ZnS(110) (F-43m) with a ZrSi2(021) (Cmcm) overlayer
functional: r2SCAN+rVV10 with HSE06 band edges
remark: this method failed a lab check: a barrier's change between two metals on one substrate
electron barrier: 0.833 eV
hole barrier: 2.57 eV

AgInTe2(110) (I-42d) with a Sc3InN(110) (Pm-3m) overlayer
functional: r2SCAN+rVV10 with HSE06 band edges
remark: this method failed a lab check: a barrier's change between two metals on one substrate
electron barrier: -0.193 eV
hole barrier: 0.990 eV